Simulation summary

Calculations on the reaction O-Zr(NEtMe)3* + H2O → O-Zr(NEtMe)2(OH)* + HNEtMe (co-reactant's ligand exchange; following O-H* + Zr(NEtMe)4 → O-Zr(NEtMe)3* + HNEtMe; the grafted Zr is bonded to one O and one OH of the surface) on hydroxylated (0001) slab of hexagonal La2O3 bearing 10.0 OH per square nanometer of surface (1.20 nm² cell) with HSE06-D3(BJ)//r2SCAN+rVV10 (remark: r2SCAN+rVV10 missed its lab check on barriers; a higher saddle may lie on the way; the barrier may be largely the molecule's release from another site; the saddle covers only a later part of the step) yield an activation barrier (from the adsorbed state) of 0.20 eV, a transition-state energy (relative to the separated reactants) of -0.64 eV and an overall barrier (largest rise from any state to a later one, desorption included) of 1.22 eV.
Calculations on the ligand transfer F* + SOCl2 → Cl* + SOFCl, which hands Cl to a top Li atom (originally bonded to 5 F) on LiF (100) (1.18 nm² cell) with RPBE//r2SCAN+rVV10 (remark: r2SCAN+rVV10 missed its lab check on barriers; a lower path may exist) yield an activation barrier (from the adsorbed state) of 1.10 eV, a transition-state energy (relative to the separated reactants) of 1.31 eV, a reverse barrier (from the adsorbed products) of 0.71 eV and an overall barrier (largest rise from any state to a later one, desorption included) of 1.31 eV.
With r2SCAN+rVV10, we obtain for the reaction OH* + aniline → NHPh* + H2O (surface group's replacement) on amorphous InGaZnO4 surface with 6.9 OH groups per square nanometer (1.16 nm² cell) (remark: not checked against measurements; a higher saddle may lie on the way; one patch of a glass that a learned potential made; the barrier may be largely the molecule's release from another site) an activation barrier (from the adsorbed state) of 0.74 eV, a transition-state energy (relative to the separated reactants) of -0.58 eV and a reverse barrier (from the adsorbed products) of 0.32 eV.
Calculations on the etch step (*O)2SiF2 + HCl(g) + NH3(g) → (*O)SiClF2 + *OH + NH3(g) (HCl breaking the Si-O back bond, with NH3 as the proton's relay; once the site has reacted with 1 HF) on α-cristobalite SiO2(101) surface with 4.9 single silanols/nm² (1.63 nm² cell) with HSE06-D3(BJ)//r2SCAN+rVV10 with a CCSD(T) cluster correction (remark: r2SCAN+rVV10 missed its lab check on barriers; a higher saddle may lie on the way; a proton is already shared or passed in the adsorbed state; the saddle covers only a later part of the step) yield an activation barrier (from the adsorbed state) of 1.51 eV.
With ωB97M-V//r2SCAN+rVV10, we obtain for the reaction C2H5* + H* → C2H6(g) (recombinative desorption) at a threefold atom at the trench's edge and the dimer atom that it bears (Ga-C2H5 and As-H) on otherwise clean GaAs(001)-β2(2×4) (2.55 nm² cell) (remark: r2SCAN+rVV10 missed its lab check on barriers; a higher saddle may lie on the way; the surface rearranged as it relaxed) an activation barrier of 2.03 eV and a reverse barrier (from the adsorbed products) of 2.20 eV.
With HSE06-D3(BJ)//r2SCAN+rVV10, we obtain for the reaction SnCl4(g) + H* → SnCl3* + HCl(g) (exchange with a surface group; the two bonds swap partners) at a surface Si atom on (111)-oriented Si surface capped with H atoms (1.15 nm² cell) (remark: not checked against measurements; other bonds change too) an activation barrier (largest rise from a minimum to a saddle) of 1.74 eV and a reverse barrier (largest rise from a minimum to a saddle) of 2.07 eV.
With HSE06-D3(BJ)//r2SCAN+rVV10, we obtain for the etch step (*N)2(*NH)GaBr → the surface without it + GaBr(g) (GaBr leaving; once the site has reacted with 1 HBr) on clean (10-10) facet of GaN (0.99 nm² cell) (remark: not checked against measurements; a higher saddle may lie on the way; a spin crossing wasn't calculated; it's only for a move to another site; the saddle covers only part of the step; the saddle may be that of another motion) an activation barrier of 3.76 eV, a reverse barrier (from the adsorbed products) of 0.11 eV and an overall barrier (largest rise from any state to a later one, desorption included) of 7.25 eV.
With r2SCAN+rVV10, we obtain for the reaction AlCl3(g) → AlCl2* + Cl* (dissociative adsorption; AlCl2 goes to the N rest atom and Cl to the Al adatom) at an adatom and the nearest rest atom (bare Al and bare N) on clean AlN(000-1) slab with Al adatoms in 2×2 periodicity (1.00 nm² cell) (remark: this method missed its lab check on barriers) an activation barrier (from the adsorbed state) of 0.57 eV, a transition-state energy (relative to the separated reactants) of -4.80 eV and a reverse barrier of 1.30 eV.
With rev-vdW-DF2//r2SCAN+rVV10, we obtain for the etch step Br2(g) → Br (held as an anion, near the surface but with no covalent bond to it) + Br (on a further Ge and a further Ge), with the surface's Ge-Ge parted (the first reaction of Br2 near the Ge-Ge back bond of (*Ge)2GeBr2; once the site has reacted with 1 HBr) on H-terminated Ge(100)-(2×1) (one H per dimer atom) (1.28 nm² cell) (remark: r2SCAN+rVV10 missed its lab check on barriers; another bond may react more easily) an activation barrier (from the adsorbed state) of 0.26 eV, a transition-state energy (relative to the separated reactants) of -0.27 eV, a reverse barrier of 0.51 eV and an overall barrier (largest rise from any state to a later one) of 0.26 eV.
Calculations on the reaction O-H* + Ta(NtBu)(NEt2)3 → O-Ta(NtBu)(NEt2)2* + HNEt2 (first ligand exchange) on amorphous HfO2 with a surface OH concentration of 6.7 per nm² (1.19 nm² cell) with RPBE//r2SCAN+rVV10 (remark: r2SCAN+rVV10 missed its lab check on barriers; a barrierless path may exist; crowded by its periodic images; one patch of a glass that a learned potential made) yield an activation barrier (from the adsorbed state) of 0.08 eV and a transition-state energy (relative to the separated reactants) of 1.34 eV.
With RPBE//r2SCAN+rVV10, we obtain for the etch step COF2(g) → COF (on 1 P) + F (on 1 In) (COF2 breaking its C-F bond) on clean InP(110) slab (1.47 nm² cell) (remark: not checked against measurements; the path starts from an adduct; the saddle covers only a later part of the step) an activation barrier (from the adsorbed state) of 0.03 eV, a transition-state energy (relative to the separated reactants) of 0.11 eV and an overall barrier (largest rise from any state to a later one) of 0.11 eV.
With RPBE//r2SCAN+rVV10, we obtain for the reaction MoCl4* → MoCl3* + Cl* (further dissociation; following MoCl5 → MoCl4* + Cl*; the grafted Mo is bonded to four Ta of the surface) on bare Ta(110) (1.23 nm² cell) (remark: not checked against measurements; a lower path may exist; the starting surface has a lower form) an activation barrier of 0.09 eV.